Calculated properties

| Crystal | Symmetry | Case | Method | Result |
|---|---|---|---|---|
| cassiterite (SnO2) | - | - | r²SCAN with spin–orbit coupling | number density of carriers of each sign without doping at 900 K 7e+14 per cm³ |
| Ca4Nb2O9 | P21/c | electrons | r²SCAN with spin–orbit coupling | Seebeck coefficient at 600 K and a carrier concentration of 1e+18 cm⁻³ -705 uV/K; Seebeck coefficient at 600 K and a carrier concentration of 1e+19 cm⁻³ -507 uV/K; Seebeck coefficient at 600 K and a carrier concentration of 1e+20 cm⁻³ -313 uV/K; Seebeck coefficient at 600 K and a carrier concentration of 1e+21 cm⁻³ -135 uV/K |
| Cu3ScO6 | Cmmm, #65 | - | HSE06 | high-frequency dielectric constant ε_∞ 9.73; optical index n 3.12; optical birefringence 0.088; below-bandgap Fresnel reflectance 0.265; optical polarizability 18.0 Å³ per formula unit |
| La3BiS6 | R-3, #148 | T = 600 K | r²SCAN+rVV10 | frequency at 50% cumulative lattice thermal conductivity 29 cm-1; frequency at 90% cumulative lattice thermal conductivity 93 cm-1 |
| Au2GeS3 | Cmc21, #36 | - | r²SCAN and r²SCAN+rVV10 | high-frequency dielectric constant ε_∞ 6.79; ε_ionic 1.29; optical index n 2.61; optical birefringence 0.387; below-bandgap Fresnel reflectance 0.198; optical polarizability 21.7 Å³ per formula unit |
| Hf3O3N2 | Cmcm, #63 | T = 300 K | r2SCAN | third-order force as a percentage of the second-order force for classical thermal displacements 12; Γ_4ph as a percentage of Γ_total for heat-carrying phonons 5; percent of lattice heat conduction due to interband phonon tunneling 2 |
| YIn3S6 | P21/m | electrons | HSE06 with spin–orbit coupling | peak thermoelectric power factor per relaxation time at room temperature 3.3 ×10¹⁰ W/(m K² s); peak thermoelectric power factor per relaxation time at 600 K 8.3 ×10¹⁰ W/(m K² s); peak thermoelectric power factor per relaxation time at 900 K 13 ×10¹⁰ W/(m K² s) |
| YCuOSe | P4/nmm | - | r2SCAN | hole effective mass in the Fröhlich model 1.1 m_0; Fröhlich effective mass for electrons 0.28 m_0 |